Computed values

We ran LDA on neutral V_{Si} in cubic calcium fluorosilicate (CaSiF₆) (#225) (pure-element reservoirs, 32-atom supercell) (remark: doubtful: it includes the strain energy of another functional's geometry) and found that its formation energy is 21.87 eV.
We ran PET-OMat-S (machine-learned potential) on neutral V_{Ba} in tetragonal ordered Ba₀.₅Sr₀.₁₂₅Ca₀.₃₇₅ (#123) (pure-element reservoirs, 32-atom supercell) and found that its formation energy is 0.99 eV.
When a neutral Y-on-Zn antisite in Y4AgZn (P4/mmm) (24-atom cell, from the pure elements) is calculated with PBEsol, the formation energy is 1.63 eV.
We ran r2SCAN on tetragonal Zr₈Au(001) (#139) (8.4 Å slab) and found that its surface energy γ is 1.50 J m-2.
When monoclinic Zn₃GeTe₂F₆ (#5) is calculated with HSEsol, the theoretical largest energy gap near the Fermi level is 2.766 eV and the theoretical electronic gap between occupied and empty levels is 2.766 eV.
When monoclinic HfMnO₄(010) (#13) (15.4 Å slab) is calculated with PBEsol (remark: not the ground state), the surface energy γ is 0.95 J m-2.
When a (11-20) surface slab of Fe₆Co (around 10 Å thick, {321} surface in the parent cubic setting, substitutional Mn on the outermost Fe sites) is calculated with LDA, the theoretical Eg is 0.00 eV.
We ran r2SCAN on Co substituting for Sb in famatinite Cu3SbS4 (I-42m) (1 in 4) and found that its DOS within ~0.4 eV of EF is 0.420 states/eV per atom, its near-EF spin polarization is 5.02 % and its largest atomic spin magnetic moment is 1.948 μ_B.
We ran BEEF-vdW on orthorhombic CuAl₂AsSe₂ (#22) and found that its electron effective mass m* is 0.13 mₑ.
We ran r2SCAN+D3(BJ)-ATM on monoclinic Ba₂V₃O₉ (#4) and found that its formation enthalpy is -2.97 eV/atom.
We ran MACE-MPA-0+D3(BJ) (machine-learned potential) on a neutral H interstitial in TaS2H (R3m) (28-atom cell, from the pure elements) and found that its formation energy is 0.22 eV.
When Ta substituting for V in alpha-TeVO4 (P21/c) (1 in 8) is calculated with r2SCANh, the theoretical largest energy gap near the Fermi level is 1.744 eV, the theoretical electronic gap between occupied and empty levels is 1.744 eV, the net spin magnetic moment per cell is 8 μ_B and the largest atomic spin magnetic moment is 1.620 μ_B.
When neutral Rh_{Mo} in tetragonal Mo₂RhPt (#123) (32-atom host supercell) is calculated with PBEsol, the DOS within ~0.4 eV of EF is 0.787 states/eV per atom.
We ran r2SCAN+rVV10 on monoclinic AuNi₃Sn₃(010) (#8) (4.0 Å slab) and found that its DOS within ~0.2 eV of EF is 0.917 states/eV per atom.
When TlCuHfSe3 (Cmcm) is calculated with HSE06, the theoretical largest energy gap near the Fermi level is 1.263 eV and the theoretical electronic gap between occupied and empty levels is 1.263 eV.
When Li_{Mg} (site 2 of 3) in tetragonal Mg₅RhCu₄ (#123) (1 in every 20 substituted) is calculated with PBEsol, the substitutional energy is 0.27 eV.
When a (100)-oriented surface of monoclinic zirconium(IV) sulfide (ZrS₂) (#11) (9.6 Å slab) is calculated with HSE06, the theoretical smallest valence-to-conduction band gap at the same k-point is 2.021 eV.
When orthorhombic BaCoSi₂(100) (#59) (9.7 Å slab) is calculated with HSE06 (remark: doubtful: it includes the strain energy of another functional's geometry), the surface energy γ is 1.06 J m-2.
We ran AM05 on tetragonal Zr₂Ti₄CrN₇ (#139) (remark: not the ground state) and found that its DOS within ~0.4 eV of EF is 0.403 states/eV per atom, its near-EF spin polarization is 0.74 % and its largest atomic spin magnetic moment is 2.203 μ_B.
We ran r2SCAN on BaAgPb6 (P4/mmm) and found that its mean atomic volume is 33.6 Å^3/atom.
When Sn substituting for Hf (site 2 of 2) in Hf5NbN6 (R32) (10% Sn) is calculated with PBEsol, the DOS within ~0.4 eV of EF is 0.320 states/eV per atom.
When tetragonal W₂Pt₆Cu₃Ag (#107) is calculated with LDA (remark: doubtful: it includes the strain energy of another functional's geometry), the mixing energy relative to WPt₃Cu₂ and WPt₃Ag₂ in the P4/mmm structure is 15.01 meV atom⁻¹.
When Ta_{Zr} in orthorhombic SZO (SrZrO₃) (#62) (1 in every 8 substituted) is calculated with r2SCAN, the theoretical largest energy gap near the Fermi level is 4.075 eV and the theoretical electronic gap between occupied and empty levels is 0.000 eV.
When neutral V_{Mo} in tetragonal MoCuAl₂ (#123) (32-atom host supercell) is calculated with r2SCAN, the mean outward relaxation of the nearest neighbours around the defect is -0.029 angstrom and the maximum displacement of a host atom from its unrelaxed position is 0.069 angstrom.